First-principles data

When CuZr (#221) is calculated with PET-OMat-S (machine-learned potential), the formation energy from the elements is -0.12 eV/atom.
We ran rVV10+SOC on V5Al2C3 (#166) (remark: doubtful: it includes the strain energy of another functional's geometry) and found that its formation energy from the elements is -0.51 eV/atom.
When MoRu5CoAl5 (#119) is calculated with HSE (remark: doubtful: it includes the strain energy of another functional's geometry), the formation energy from the elements is -0.73 eV/atom.
When Nb8CuNi3Al12 (#166) is calculated with GGA-PBEsol, the formation energy from the elements is -0.48 eV/atom.
When Hf2NbSb (P4/mmm) is calculated with GGA-PBEsol, the formation energy from the elements is -0.37 eV/atom.
When ScGe3 (#63) is calculated with r²SCAN, the formation energy from the elements is -0.39 eV/atom.
We ran r²SCAN+SOC on Hg3S2Se (#160) and found that its formation energy from the elements is -0.26 eV/atom.
When CaSn2Cd3O6 (#99) is calculated with HSE06+D3(BJ) (remark: doubtful: it includes the strain energy of another functional's geometry), the formation energy from the elements is -1.20 eV/atom.
We ran MS-B86bl on ordered Ta1.5Nb0.5WAg (#25) (remark: doubtful: it includes the strain energy of another functional's geometry) and found that its formation energy from the elements is 0.17 eV/atom.
We ran GGA-PBEsol on ZrRuOsAl (F-43m) and found that its formation energy from the elements is -0.54 eV/atom.
We ran GGA-PBEsol on NbMo2Se2Te4 (#156) (remark: doubtful: it includes the strain energy of another functional's geometry) and found that its formation energy from the elements is -0.41 eV/atom.
We ran rev-vdW-DF2 on TiSn2S4Se2 (#164) and found that its formation energy from the elements is -0.72 eV/atom.